First-principles data

At the r2SCAN level, tetragonal (P42/nmc) Hf0.5Zr0.5O2 with Al on 6.25% of the cation sites and compensating vacancies on 1.56% of the O sites (clamped to the polar phase's (001) plane at 0% biaxial strain, in its own lowest orientation, one quasi-random Hf15Zr15Al2O63 cell) (remark: the same calculation in r2SCAN+rVV10 missed its lab check; the tetragonal cell is distorted, and is tetragonal only on average; functionals disagree widely) shows a one third of the trace of the static dielectric tensor at fixed strain of 27.4, an ε⊥ at constant strain (4-fold axis in-plane) of 33.8, a smallest principal value of εr^S (static) of 18.0, a second-largest principal static permittivity at constant strain of 29.7 and an ε_max^S (static, largest principal value) of 34.6.